optB88-vdW//rev-vdW-DF2 gives the decomposition of surface-bound CHCHCCHO to surface-bound CHCHCCO and hydrogen adatom on Ir(100) (remark: not checked against measurements) a reaction energy with each species adsorbed separately of 0.10 eV.